Simulation summary

Compound	Case	Theory	Shortest Pt–S bond length, q = +1 [angstrom]	Pt dopant offset from the lattice site at q = +1 [angstrom]	Shortest Pt–S bond length, q = -1 [angstrom]	Pt dopant offset from the lattice site at q = -1 [angstrom]
zincblende cadmium sulphide	Pt on the Cd site	HSE06	2.39	0.03	2.31	0.84